Computed values

According to SevenNet-0 (machine-learned potential), wurtzite MgO [P63mc] has a formation enthalpy of -2.65 eV per atom. When MgO (Fm-3m) is measured, the formation enthalpy is -601.6 kJ/mol, or -3.118 eV/atom. According to GGA-PBEsol, NbWC2 [P4/mmm] has a unit-cell edge length a of 3.109 Å, a unit-cell parameter c of 4.380 Å, a theoretical density of 11.80 g/cm³, an average nearest-neighbour interatomic distance of 2.190 Å and a separation of the closest pair of atoms of 2.190 Å. According to r²SCAN+rVV10, the (001) surface of bcc Fe [Im-3m] (21.2 Å film) has a net spin moment of 2.69 Bohr magnetons per atom. At the optB88-vdW level, a two-dimensional (2D) nanosheet of ScNbS4 [P2/m] (1 layer) shows a calculated VBM–CBM gap of 0.00 eV. According to GGA-PBEsol, the neutral P_As defect in Ga3AlP3As [R3m] (32-atom cell) has an average outward relaxation of the first-neighbor shell around the defect of -0.056 Å and a maximum host-atom displacement of 0.071 Å. According to vdW-DF-cx, FeCo3 [Pm-3m] has a net spin moment of 1.81 Bohr magnetons per atom. At the GGA-PBEsol level, the neutral V_Sn defect in Ag2InSn [P4/mmm] (32-atom cell, from the pure elements) (remark: doubtful) shows a defect formation energy of 0.43 eV. According to r²SCAN, the (001) NbPS surface [Immm] (6.0 Å film) has a near-Fermi-level density of states (DOS, window half-width ≈ 0.2 eV) of 0.407 states/eV per atom. At the GGA-PBE level, a neutral Ge interstitial in Ge3N4 [I-43d] (28-atom cell) shows a maximum host-atom displacement of 1.118 Å. According to r²SCAN, the (010) Ge2BiSbTe5 surface [Cm] (12.1 Å film) (remark: doubtful: it includes the strain energy of another functional's geometry) has a γ_surf of 0.15 J m⁻². According to GGA-PBEsol, KTaS3 [R3m] (remark: doubtful: the gap is so narrow that the bands may be inverted) has a directionally averaged hole effective mass (harmonic mean) of 0.657 m₀. At the GGA-PBEsol level, the Fe_W defect in NbWC [P3m1] (1 in 9) shows a near-Fermi-level density of states (DOS, window half-width ≈ 0.4 eV) of 0.429 states/eV per atom, an electron spin polarization in an energy window around E_F of -0.15 %, a net magnetic moment of the simulation cell (spin only) of 1.102 μ_B and a highest spin moment of any atom of 1.196 μ_B.